Computed values

| Crystal | Symmetry | Case | Functional | Remark | Formation energy [eV per atom] |
|---|---|---|---|---|---|
| hexagonal Fe6 In2 Sb1 Sn1 | P6̄m2, No. 187 | spins ferromagnetic | DFT (r2SCAN) | - | 0.23 |
| tetragonal Ir1 La2 O5 | I4/m, No. 87 | - | DFT (PBEsol) | - | -2.54 |
| hexagonal Pt1 S1 Se1 | P6₃mc, No. 186 | - | rev-vdW-DF2 | - | -0.41 |
| NaAgTa2N4 | C2 | C2 order | PET-OMAD-S (machine-learned potential) | - | -0.71 |
| tetragonal As1 Sc4 Te4 | I4/m, No. 87 | - | MS1 | doubtful: it includes the strain energy of another functional's geometry | -1.25 |
| cubic H6 Mn1 Na1 Pb1 | F4̄3m, No. 216 | - | DFT (PBEsol) | - | 0.05 |
| trigonal As2 In3 N1 | P3m1, No. 156 | - | DFT (PBEsol) | - | 0.06 |
| hexagonal Ge3 Ni1 Y2 | P6/mmm, No. 191 | - | DFT (r2SCAN) | - | -0.84 |
| rhombohedral As1 Ga3 N2 | R32, No. 155 | - | DFT-LDA | doubtful: it includes the strain energy of another functional's geometry | -0.05 |
| monoclinic Mg2 O6 Sn3 Zn1 | Pm, No. 6 | - | DFT-LDA | doubtful: it includes the strain energy of another functional's geometry | -1.86 |
| tetragonal Lu2 Mo1 W1 | P4mm, No. 99 | - | DFT (PBEsol) | - | 0.14 |
| orthorhombic Cu4 Ir1 Ni3 | Cmm2, No. 35 | - | optB88-vdW | doubtful: it includes the strain energy of another functional's geometry | 0.06 |
| rhombohedral Au2 Bi1 Cl6 Tl1 | R3̄, No. 148 | - | hybrid DFT (HSE06) | doubtful: it relaxed to a cell whose proportions differ from the given one's by over 8% | -0.64 |
| hexagonal S1 Zr1 | P6₃mc, No. 186 | - | DFT (r2SCAN) | - | -1.32 |
| trigonal Ga1 Li1 O6 Pb2 | P3̄1m, No. 162 | - | LAK | doubtful: it includes the strain energy of another functional's geometry | -1.35 |
| Pt2Sn2MoWS12 | C2 | - | r2SCAN+rVV10 | doubtful: it includes the strain energy of another functional's geometry | -0.50 |
| MgScPt4Ga2 | Amm2 | - | MACE-MPA-0 (machine-learned potential) | - | -0.86 |
| hexagonal C9 Se1 Sr9 Te2 | P6̄2m, No. 189 | - | SevenNet-l3i5 (machine-learned potential) | - | -0.59 |
| Hf3CrSe8 | P-3m1 | - | rev-vdW-DF2 | - | -1.09 |
| tetragonal Ca1 Cd1 Si2 Zn1 | I4̄m2, No. 119 | - | mBEEF | - | -0.15 |
| trigonal In1 Sc1 Si2 | P3̄m1, No. 164 | - | r2SCAN+SOC | - | -0.20 |
| rhombohedral Cu1 N1 S1 Sn1 | R3̄m, No. 166 | - | PET-OMat-S (machine-learned potential) | - | 0.05 |
| rhombohedral S3 Se1 W2 | R3m, No. 160 | R3m order with 5% unlike pairs | rVV10 | - | -0.78 |
| monoclinic Ni1 Pt1 Zr2 | P2₁/m, No. 11 | - | mBEEF | doubtful: it includes the strain energy of another functional's geometry | -0.90 |
| trigonal Ni3 Sn1 Zn2 | P3̄m1, No. 164 | - | PET-OMat-S (machine-learned potential) | - | -0.20 |
| P-Ti₃AlC | - | - | DFT-LDA | - | -0.64 |
| monoclinic Ga3 In8 | C2/m, No. 12 | - | DFT (PBEsol) | doubtful: the k-mesh, or the interpolation on it, may be too coarse | 0.03 |
| K4WO5 | I4 | - | revTPSS | doubtful: it includes the strain energy of another functional's geometry | -1.86 |
| tetragonal Au4 Ba2 In1 Si3 | P4̄m2, No. 115 | - | AM05 | - | -0.50 |
| orthorhombic Cu2 P4 Si1 Sn1 | Ama2, No. 40 | - | N12 | doubtful: it includes the strain energy of another functional's geometry | -0.03 |
| monoclinic N8 Si3 Sn3 | C2, No. 5 | - | WC | doubtful: it includes the strain energy of another functional's geometry | -0.37 |
| AgCu3 | P4/nmm | - | PET-MAD-S 1.6 (machine-learned potential) | - | 0.06 |